First-principles data

Formula & Space group & Functional & net magnetization [Bohr magnetons per atom] \\
\hline
K$_{4}$FeNi$_{3}$F$_{12}$ (potassium iron nickel fluoride) & Cmmm, #65 & PBE+U & 0.10 \\